Computed values

PBEsol on HSE06 geometries run on HZO (HfZrO4) [Pc, monoclinic], La–Si defect pair (La_Hf–Si_Hf), polar orthorhombic phase, Hf and Zr in alternate (001) planes, charge 0, spin 1/2, about C1 symmetry, nucleus: Zr with 7 O at 2.05 to 2.26 Å, 2.26 Å from the atom with the most spin (remark: a lower, rearranged state exists; the isotropic part is numerically unsure by about 3 MHz; the isotropic part lacks core polarization) finished: isotropic hyperfine parameter a for zirconium-91 = 8.29 MHz
r2SCAN on HSE06 geometries run on monoclinic ZrO2 [P21/c], Cl on O's site next to Sc on Zr's site, charge +1, spin 1/2, on the O site with 3 Zr at a mean 2.09 Å, about C1 symmetry, nucleus: Zr with 6 O at 2.03 to 2.28 Å and 1 Cl at 2.54 Å, 4.92 Å from the atom with the most spin (remark: this charge is never the stable one; the isotropic part is numerically unsure by about 3 MHz; the isotropic part lacks core polarization; in a test radical the isotropic part was over 25% off the all-electron value) finished: isotropic hyperfine parameter a for zirconium-91 = -9.54 MHz